formula  symmetry  method  compression modulus [GPa]
Co7Cu  C2/m  MACE-MPA-0 (machine-learned potential)  189